We ran r²SCAN+rVV10 on monoclinic FeGa15Si8Te8 (C2) and found that its maximum local moment m_max is 2.73 Bohr magnetons, its μ_0M_s is 0.00 T and its min(E_non-FM) − E_FM is -7 meV per magnetic atom.
We ran r²SCAN+rVV10 on tetragonal Sm16RuZn7Sb32 (I-42m) (remark: 4f moments left out; the magnetic order is undecided) and found that its maximum local moment m_max is 0.73 Bohr magnetons, its μ_0M_s is 0.00 T, its spin polarization ratio at the Fermi energy (absolute value) is 0.00 % and its min(E_non-FM) − E_FM is -3 meV per magnetic atom.
When triclinic Sc7V9O24 (P1) is calculated with r²SCAN+U (remark: the magnetic order is undecided), the maximum local moment m_max is 1.57 Bohr magnetons, the μ_0M_s is 0.47 T and the min(E_non-FM) − E_FM is 0.0 meV per magnetic atom.
We ran r²SCAN on Dy3Fe2Si3 (Cmcm) (remark: 4f moments left out) and found that its maximum local moment m_max is 2.40 Bohr magnetons, its μ_0M_s is 0.00 T, its spin polarization ratio at the Fermi energy (absolute value) is 0.00 % and its min(E_non-FM) − E_FM is -53 meV per magnetic atom.